{"formula": "B1 AgCl", "case": "(001) slab, 10.9 Å film", "xc": "LDA", "remark": "doubtful: it includes the strain energy of another functional's geometry", "surface energy [J/m2]": 0.36}
{"formula": "Al2AgCo", "sg": "Fm-3m", "case": "(110) slab, 8.5 Å film", "xc": "WC", "remark": "doubtful: it includes the strain energy of another functional's geometry", "surface energy [J/m2]": 1.30}
{"formula": "BaAg2SiSe2Te2", "sg": "Fmm2", "case": "(110) surface, 10.9 Å film", "xc": "HSE06", "surface energy [J/m2]": 0.19}
{"formula": "Hf3Mn2Pd", "sg": "P4/mmm", "case": "(110) surface, 6.7 Å film", "xc": "SevenNet-l3i5 (machine-learned potential)", "surface energy [J/m2]": 1.46}